First-principles data

Q: What does PET-OMAD-S (machine-learned potential) give for HfRuSi [Pnma, orthorhombic]?
A: The wavenumber of the lowest-lying optical phonon at the Brillouin zone centre (negative if imaginary) is 88.28 cm^-1.

Task: estimate the GGA-PBEsol result for Hf2Ta2CN3 [P-3m1, trigonal].
Answer: wavenumber of the lowest-lying optical phonon at the Brillouin zone centre (negative if imaginary) 84.50 cm^-1

Task: estimate the MEAM (force field) result for D022 WNi3.
Answer: wavenumber of the lowest-lying optical phonon at the Brillouin zone centre (negative if imaginary) 182.3 cm^-1

Q: What does SevenNet-l3i5 (machine-learned potential) give for Mg5Zr4 [I4/mmm, tetragonal]?
A: The wavenumber of the lowest-lying optical phonon at the Brillouin zone centre (negative if imaginary) is 109.2 cm^-1.

Q: What does bond-order (force field) give for Cd6Se5Te [P31m, trigonal]?
A: The wavenumber of the lowest-lying optical phonon at the Brillouin zone centre (negative if imaginary) is 40.08 cm^-1.

Q: What does GGA-PBEsol give for Y3Ag2Al [P-3m1, trigonal]?
A: The wavenumber of the lowest-lying optical phonon at the Brillouin zone centre (negative if imaginary) is 55.30 cm^-1.

Q: What does MACE-MPA-0 (machine-learned potential) give for CdGa2HfO6 [P-3m1]?
A: The wavenumber of the lowest-lying optical phonon at the Brillouin zone centre (negative if imaginary) is 67.80 cm^-1.

Task: estimate the GGA-PBEsol result for W2MoCo3 [Pmm2, orthorhombic].
Answer: wavenumber of the lowest-lying optical phonon at the Brillouin zone centre (negative if imaginary) 65.85 cm^-1